First-principles data

## Nb1 O6 Pb2 Zr1 (Fm-3m)
MS2 results
calculated bandgap: 0.00 eV